DD-RSH-CAM predicts that an arsenic substitutional on sulfur (As_S) (site 2 of 2) in ZnIn₂S₂Se₂ (P1) (site fraction 1/10) has a calculated maximum gap around the Fermi energy of 1.755 eV, a calculated electronic gap between occupied and empty levels of 1.755 eV, a total spin magnetic moment of the cell of 1 μ_B and a largest local spin magnetic moment μ_spin of 0.430 μ_B. HISS gives a (112̄0) slab of RbTlI₂ (R3m) (thickness t = 7.4 Å) a VBM depth below vacuum of 5.81 eV. r2SCAN+D3(BJ) predicts that a zirconium substitutional on yttrium (Zr_Y) in YCuSe₂ (P2₁/c) (site fraction 1/8) has a total spin magnetic moment of the cell of 1 μ_B and a largest local spin magnetic moment μ_spin of 0.542 μ_B. HSE gives Al4P2BiAs (I-4) a compression modulus of 73 GPa. r2SCAN+D3(BJ) predicts that a 2D slab of V₂Se₃ (C2/m) (2-layer stack) (remark: doubtful: the average over energy may be far from the value at the Fermi level itself, and can even change the other way) has a near-Fermi-level density of states (DOS, window half-width ≈ 0.2 eV) of 0.386 states/eV per atom. DD-r2SCANH gives Cd2HgS2Se (Imm2) a calculated maximum gap around the Fermi energy of 1.375 eV and a calculated electronic gap between occupied and empty levels of 1.375 eV. r²SCAN gives a (110) slab of CaSc₄Pd₅ (P4/mmm) (thickness t = 7.0 Å) an average distance from each atom to its closest neighbor of 2.752 Å, a slab thickness between the outermost nuclei of 5.290 Å and a shortest interatomic distance d_min of 2.615 Å. HSE predicts that a (112̄0) slab of ScTlGeBr₆ (P312) (thickness t = 10.5 Å) has a calculated E_g^dir of 3.783 eV. HSE gives a (100) slab of CuIrS₂ (P2/m) (thickness t = 5.9 Å) a surface energy of 0.86 J/m^2. PET-MAD-S 1.6 (machine-learned potential) predicts that LaPtSiGe (Amm2) has a G_H of 43.65 GPa, a Young's modulus (Voigt–Reuss–Hill average) of 113.3 GPa, a highest Γ-point phonon frequency of the simulation cell of 326.9 cm⁻¹, a mixing energy relative to LaPtGe₂ and LaPtSi₂ in the Cmcm structure of 7.424 meV atom⁻¹, a Voigt-Reuss-Hill Poisson ratio ν_VRH of 0.298 and a longitudinal acoustic velocity (polycrystalline average) of 4.143 km/s. HSE predicts that W₂SiC (Pmm2) has a near-Fermi-level density of states (DOS, window half-width ≈ 0.4 eV) of 0.343 states/eV per atom. HSE gives Pb₂Ta₂O₇ (lead pyrotantalate) (C2/m) a calculated energy band gap of 4.13 eV. GGA-PBEsol predicts that AlIn3O4 (Amm2) (remark: doubtful) has a relative permittivity ε_r (electronic contribution, averaged over directions) of 5.357 and an isotropically averaged refractive index n(λ → ∞) of 2.314. Experimentally, GeO2 (P41212) has a = 4.99, c = 7.06 Å (α-cristobalite type). Experimentally, GeO2 (rutile, P42/mnm) has a density of 6.26 g/cm³ (X-ray). HSE predicts that cristobalite-type germanium oxide (P4₁2₁2) has a cell parameter a of 5.098 Å, a lattice parameter c of 7.218 Å, a density ρ of 3.705 g/cm3, an average distance from each atom to its closest neighbor of 1.736 Å and an average distance between O and its 2 nearest neighbours of 1.737 Å. GGA-PBEsol gives the (11-20) surface of GaBP2 (P3m1) (5.2 Å film) a WF of 5.21 eV. GGA-PBEsol predicts that a (010) slab of CrRh₅ (Cmmm) (thickness t = 16.8 Å) has a surface energy of 2.63 J/m^2. GGA-PBEsol predicts that a (112̄0) slab of ordered Hf₀.₅Zr₀.₅As₀.₅P₀.₅ (P6̄m2) (thickness t = 9.2 Å) has a WF of 3.97 eV. TM predicts that a neutral hydrogen interstitial (Hᵢ) in Sc₅Ir₃ (P6₃/mcm) (32-atom supercell, Ir-rich conditions) (remark: doubtful: it includes the strain energy of another functional's geometry) has a formation energy E_f of -1.02 eV. r²SCAN predicts that MnCr₂TiSe₆ (R3) has a calculated maximum gap around the Fermi energy of 0.212 eV and a calculated electronic gap between occupied and empty levels of 0.212 eV. GGA-PBEsol predicts that a (100) slab of ZrPt₇Si₂ (I4/mmm) (thickness t = 6.0 Å) has a surface energy of 2.20 J/m^2. HSE gives ordered Co₂Si₀.₂₅Ge₀.₇₅ (Pm) a calculated energy band gap of 0.00 eV. r²SCAN predicts that an aluminum substitutional on silicon (Al_Si) in FeSi-type TcSi (site fraction 1/16) has a substitution energy of 0.34 eV. rMS-RPBEl predicts that S substituting for O (1-fold site) in Ag3AsO4 (R3c) (1 in 16) (remark: doubtful: it includes the strain energy of another functional's geometry) has a substitution energy of 0.72 eV. PET-MAD-S 1.6 (machine-learned potential) gives a (001) slab of Zn₂SiF₈ (C2/m) (thickness t = 8.5 Å) a surface energy of 0.24 J/m^2. SG4 gives RbZnP (P6̄m2) a conduction-band effective mass of 0.12 mₑ. GGA-PBEsol predicts that GeGaF5 (C2/c) has an average distance between Ge and its 7 nearest neighbours of 2.555 Å. r²SCAN gives a (101̄0) slab of MnNi₃Zn₂ (P3̄m1) (thickness t = 7.0 Å) a near-Fermi-level density of states (DOS, window half-width ≈ 0.2 eV) of 0.537 states/eV per atom, a spin polarization around the Fermi energy of -16.77 % and a largest local spin magnetic moment μ_spin of 4.106 μ_B. DFT-LDA predicts that a 2D slab of Ge₂O₃ (R3̄) (1-layer-thick film) (remark: doubtful: it includes the strain energy of another functional's geometry) has an E_form of -1.68 eV atom⁻¹. HSE gives the (11-20) surface of GaAl3P2As2 (P3m1) (5.9 Å film) a VBM depth below vacuum of 6.02 eV. r2SCAN+SOC predicts that a neutral boron interstitial (Bᵢ) in Ba₃Cu₄P₄ (P3̄m1) (supercell size: 33 atoms) has a near-Fermi-level density of states (DOS, window half-width ≈ 0.4 eV) of 0.280 states/eV per atom. r²SCAN predicts that Ba₃Sr₂Pd (Immm) has a mean atomic volume of 53.5 Å³/atom. HSE predicts that a chlorine substitutional on sulfur (Cl_S) in Ti₂S₃ (dititanium trisulfide) (R3̄) (site fraction 1/18) has a near-Fermi-level density of states (DOS, window half-width ≈ 0.4 eV) of 0.347 states/eV per atom.